r2SCAN+rVV10 run on C20H24N6NiO4 (space group P-1) finished: nearest neighbours (N–Ni) = 1.84 Å
r2SCAN run on AlSi3Sr2 (space group Imm2) finished: interband ε2 (0.5 eV) = 27, interband ε2 (0.75 eV) = 22, interband ε2 (1 eV) = 24, interband ε2 (1.25 eV) = 20, interband ε2 (1.5 eV) = 15, interband ε2 (2 eV) = 9.9